Calculated properties

Boltzmann equation in the hybrid HSE06 gives HfMnLa₂O₆ in P2₁/c, monoclinic (temperature: 300) (remark: without scattering by spins) a direction-averaged lattice thermal conductivity κ_lat at 300 K from the HSE06 phonon BTE of 2.69 W m⁻¹ K⁻¹, a phonon thermal conductivity κph in the direction where it is lowest, from the Boltzmann equation with HSE06 at 300 K of 2.51 W m⁻¹ K⁻¹ and a max-to-min anisotropy ratio of the phonon thermal conductivity at 300 K from HSE06 BTE calculations of 1.19.